Computed values

Formula	Case	Theory	Remark	⁷¹Ga quadrupolar coupling constant C_Q [MHz]	Quadrupolar asymmetry
a-InGaZnO4 (cooling rate 270 K/ps)	Ga atom (bonded to 4 O; 3.51 Å from the defect) at an O vacancy (charge +2; the missing O was bonded to 2 In and 2 Zn; nearest metals In at 2.2 Å, In at 2.4 Å, Zn at 2.7 Å, Zn at 2.9 Å and Zn at 3.1 Å)	r2SCAN	such values missed their lab check; a learned potential made the glass; the sign means little, as η is near 1	12.5	0.92